First-principles data

| Formula | Symmetry | Functional | Electronic density of states near the Fermi level (within about 0.2 eV) [states/eV per atom] |
|---|---|---|---|
| tetragonal Ti4Pd4Zn | I4/mmm | LDA | 0.935 |